First-principles data

Within DFT (PBEsol), GaAlO3 in R32 is found to have a mass density of 5.254 g cm⁻³, an average nearest-neighbour interatomic distance of 1.897 Å, a lattice parameter along the a axis of 4.894 Å, a c-axis lattice parameter of 13.23 Å and an average bond length from Ga to its 6 closest atoms of 1.999 Å. Within DFT (PBEsol), Ca4Cl5F3 in P-43m is found to have a mass density of 2.657 g cm⁻³, an average nearest-neighbour interatomic distance of 2.691 Å, a lattice parameter along the a axis of 6.271 Å, an average bond length from F to its 4 closest atoms of 2.692 Å and an average bond length from Cl to its 4 closest atoms of 2.731 Å. Within DFT (PBE), Y2Sc4AlInN8 in P-1 is found to have a mass density of 5.200 g cm⁻³, an average nearest-neighbour interatomic distance of 2.231 Å, a lattice parameter along the a axis of 5.629 Å, a b-axis lattice constant of 6.508 Å, a c-axis lattice parameter of 6.510 Å and an average bond length from In to its 6 closest atoms of 2.358 Å. Within DFT-LDA, Si3GeS4Se4 in P1 is found to have a mass density of 3.634 g cm⁻³, an average nearest-neighbour interatomic distance of 2.188 Å, a lattice parameter along the a axis of 5.944 Å, a b-axis lattice constant of 5.963 Å, a c-axis lattice parameter of 7.818 Å and an average bond length from Ge to its 4 closest atoms of 2.266 Å. Cd4HgZnSe3Te3 in Cm was studied in r2SCAN meta-GGA, where its mass density equals 5.962 g cm⁻³, its average nearest-neighbour interatomic distance equals 2.665 Å, its lattice parameter along the a axis equals 16.53 Å, its b-axis lattice constant equals 4.436 Å, its c-axis lattice parameter equals 10.54 Å and its angle between the a and c axes of the conventional cell equals 105.6 deg. Within DFT (PBEsol), SnGeSi22 in P1 is found to have a mass density of 2.703 g cm⁻³, an average nearest-neighbour interatomic distance of 2.359 Å, a lattice parameter along the a axis of 6.724 Å, a b-axis lattice constant of 7.777 Å, a c-axis lattice parameter of 10.27 Å and an average bond length from Ge to its 4 closest atoms of 2.397 Å. Within DFT (PBEsol), Y2Ga2AlN5 in Cm is found to have a mass density of 5.776 g cm⁻³, an average nearest-neighbour interatomic distance of 2.010 Å, a lattice parameter along the a axis of 9.659 Å, a b-axis lattice constant of 4.561 Å, a c-axis lattice parameter of 6.696 Å and an angle between the a and c axes of the conventional cell of 126.2 deg. Within DFT (PBE), InGaSc2O6 in Cm is found to have a mass density of 4.999 g cm⁻³, an average nearest-neighbour interatomic distance of 2.013 Å, a lattice parameter along the a axis of 11.50 Å, a b-axis lattice constant of 3.195 Å, a c-axis lattice parameter of 6.950 Å and an angle between the a and c axes of the conventional cell of 105.6 deg. Within DFT (PBE), In3GaO6 in R3 is found to have a mass density of 6.849 g cm⁻³, an average nearest-neighbour interatomic distance of 2.074 Å, a lattice parameter along the a axis of 5.449 Å, a c-axis lattice parameter of 14.43 Å, an average bond length from Ga to its 6 closest atoms of 2.053 Å and an average bond length from In to its 6 closest atoms of 2.217 Å. In6As3Sb2P in P31m was studied in DFT (PBEsol), where its mass density equals 5.539 g cm⁻³, its average nearest-neighbour interatomic distance equals 2.628 Å, its lattice parameter along the a axis equals 7.568 Å, its c-axis lattice parameter equals 7.181 Å, its average bond length from Sb to its 4 closest atoms equals 2.795 Å and its average bond length from P to its 4 closest atoms equals 2.543 Å. Within DFT (PBE), NaLiNb2O6 in R3 is found to have a mass density of 4.409 g cm⁻³, an average nearest-neighbour interatomic distance of 1.958 Å, a lattice parameter along the a axis of 5.389 Å, a c-axis lattice parameter of 14.00 Å, an average bond length from Li to its 6 closest atoms of 2.227 Å and an average bond length from Na to its 6 closest atoms of 2.419 Å. Within PBE+D3(BJ), NbW3S4Se4 in Cm is found to have a mass density of 7.984 g cm⁻³, an average nearest-neighbour interatomic distance of 2.456 Å, a lattice parameter along the a axis of 25.30 Å, a b-axis lattice constant of 3.255 Å, a c-axis lattice parameter of 5.635 Å and an angle between the a and c axes of the conventional cell of 102.6 deg. Within DFT (PBEsol), SnPbSi2S6 in R3 is found to have a mass density of 3.614 g cm⁻³, an average nearest-neighbour interatomic distance of 2.210 Å, a lattice parameter along the a axis of 6.545 Å, a c-axis lattice parameter of 21.34 Å, an average bond length from Pb to its 6 closest atoms of 2.929 Å and an average bond length from Sn to its 6 closest atoms of 2.851 Å. Nb2AsPO10 in P-4m2 was studied in DFT (PBE), where its mass density equals 4.097 g cm⁻³, its average nearest-neighbour interatomic distance equals 1.663 Å, its lattice parameter along the a axis equals 6.615 Å, its c-axis lattice parameter equals 4.184 Å and its average bond length from P to its 4 closest atoms equals 1.555 Å. TiWAlSn3 in Cc was studied in DFT (PBEsol), where its mass density equals 8.478 g cm⁻³, its average nearest-neighbour interatomic distance equals 2.753 Å, its lattice parameter along the a axis equals 9.418 Å, its b-axis lattice constant equals 5.518 Å, its c-axis lattice parameter equals 10.29 Å and its angle between the a and c axes of the conventional cell equals 115.8 deg. Within r2SCAN meta-GGA, SrCaTi2O6 in I-42m is found to have a mass density of 4.567 g cm⁻³, an average nearest-neighbour interatomic distance of 2.069 Å, a lattice parameter along the a axis of 5.443 Å, a c-axis lattice parameter of 7.842 Å, an average bond length from Ca to its 8 closest atoms of 2.591 Å and an average bond length from Sr to its 8 closest atoms of 2.649 Å. K2MgZnF6 in Fm-3m was studied in DFT (PBE), where its mass density equals 3.423 g cm⁻³, its average nearest-neighbour interatomic distance equals 2.197 Å, its lattice parameter along the a axis equals 8.178 Å, its average bond length from Mg to its 6 closest atoms equals 2.016 Å and its average bond length from Zn to its 6 closest atoms equals 2.073 Å. Within DFT (PBE), SiGe5N8 in I-4 is found to have a mass density of 5.294 g cm⁻³, an average nearest-neighbour interatomic distance of 1.819 Å, a lattice parameter along the a axis of 6.830 Å, a c-axis lattice parameter of 6.767 Å, an average bond length from Ge to its 4 closest atoms of 1.862 Å and an average bond length from Si to its 4 closest atoms of 1.765 Å. HfNbTa6Si8 in Amm2 was studied in DFT (PBE), where its mass density equals 10.06 g cm⁻³, its average nearest-neighbour interatomic distance equals 2.672 Å, its lattice parameter along the a axis equals 8.087 Å, its b-axis lattice constant equals 6.508 Å, its c-axis lattice parameter equals 9.917 Å and its average bond length from Nb to its 12 closest atoms equals 2.877 Å. Ta3Nb2VN6 in P31m was studied in DFT (PBE), where its mass density equals 10.60 g cm⁻³, its average nearest-neighbour interatomic distance equals 2.050 Å, its lattice parameter along the a axis equals 5.187 Å, its c-axis lattice parameter equals 5.807 Å, its average bond length from Nb to its 3 closest atoms equals 2.179 Å and its average bond length from V to its 3 closest atoms equals 1.955 Å. Within DFT (PBE), HfNbZrTiO8 in I-4 is found to have a mass density of 6.701 g cm⁻³, an average nearest-neighbour interatomic distance of 1.956 Å, a lattice parameter along the a axis of 5.039 Å and a c-axis lattice parameter of 10.51 Å. In5GaAl2Sb8 in Imm2 was studied in DFT-LDA, where its mass density equals 5.485 g cm⁻³, its average nearest-neighbour interatomic distance equals 2.696 Å, its lattice parameter along the a axis equals 8.943 Å, its b-axis lattice constant equals 8.944 Å, its c-axis lattice parameter equals 12.65 Å and its average bond length from Ga to its 4 closest atoms equals 2.656 Å. Zn6P3Br2Cl in P31m was studied in PBE+D3(BJ), where its mass density equals 4.089 g cm⁻³, its average nearest-neighbour interatomic distance equals 2.355 Å, its lattice parameter along the a axis equals 6.877 Å, its c-axis lattice parameter equals 6.746 Å, its average bond length from Br to its 3 closest atoms equals 2.655 Å and its average bond length from Cl to its 3 closest atoms equals 2.534 Å. Within r2SCAN meta-GGA, Sc3Al2N5 in C2/m is found to have a mass density of 4.177 g cm⁻³, an average nearest-neighbour interatomic distance of 2.078 Å, a lattice parameter along the a axis of 9.591 Å, a b-axis lattice constant of 4.402 Å, a c-axis lattice parameter of 6.772 Å and an angle between the a and c axes of the conventional cell of 134.0 deg. SiGe7 in R3 was studied in r2SCAN meta-GGA, where its mass density equals 5.449 g cm⁻³, its average nearest-neighbour interatomic distance equals 2.447 Å, its lattice parameter along the a axis equals 9.807 Å, its c-axis lattice parameter equals 5.889 Å, its average bond length from Ge to its 4 closest atoms equals 2.479 Å and its average bond length from Si to its 4 closest atoms equals 2.443 Å. Within DFT (PBE), InAl2N3 in Pm is found to have a mass density of 4.754 g cm⁻³, an average nearest-neighbour interatomic distance of 1.945 Å, a lattice parameter along the a axis of 5.659 Å, a b-axis lattice constant of 3.252 Å, a c-axis lattice parameter of 8.003 Å and an angle between the a and c axes of the conventional cell of 90.10 deg. Within DFT (PBEsol), Au3AlGa2Te6 in Cm is found to have a mass density of 6.983 g cm⁻³, an average nearest-neighbour interatomic distance of 2.640 Å, a lattice parameter along the a axis of 7.705 Å, a b-axis lattice constant of 13.38 Å, a c-axis lattice parameter of 7.481 Å and an angle between the a and c axes of the conventional cell of 110.1 deg. BaSrZr2O6 in Fm-3m was studied in DFT (PBEsol), where its mass density equals 5.811 g cm⁻³, its average nearest-neighbour interatomic distance equals 2.252 Å, its lattice parameter along the a axis equals 8.317 Å and its average bond length from Zr to its 6 closest atoms equals 2.079 Å. Within DFT (PBEsol), In5GaN6 in P31m is found to have a mass density of 6.839 g cm⁻³, an average nearest-neighbour interatomic distance of 2.067 Å, a lattice parameter along the a axis of 6.024 Å, a c-axis lattice parameter of 5.623 Å and an average bond length from In to its 4 closest atoms of 2.158 Å. Within DFT (PBE), Ge3SnSi2N8 in Pm is found to have a mass density of 4.741 g cm⁻³, an average nearest-neighbour interatomic distance of 1.802 Å, a lattice parameter along the a axis of 8.052 Å, a b-axis lattice constant of 3.097 Å, a c-axis lattice parameter of 8.140 Å and an angle between the a and c axes of the conventional cell of 119.4 deg. WMoSTe3 in Pm was studied in rev-vdW-DF2, where its mass density equals 8.105 g cm⁻³, its average nearest-neighbour interatomic distance equals 2.574 Å, its lattice parameter along the a axis equals 5.939 Å, its b-axis lattice constant equals 3.440 Å, its c-axis lattice parameter equals 13.94 Å and its angle between the a and c axes of the conventional cell equals 92.12 deg. Sn8Se3S5 in Cm was studied in rev-vdW-DF2, where its mass density equals 5.438 g cm⁻³, its average nearest-neighbour interatomic distance equals 2.680 Å, its lattice parameter along the a axis equals 8.737 Å, its b-axis lattice constant equals 8.192 Å, its c-axis lattice parameter equals 11.49 Å and its angle between the a and c axes of the conventional cell equals 90.10 deg.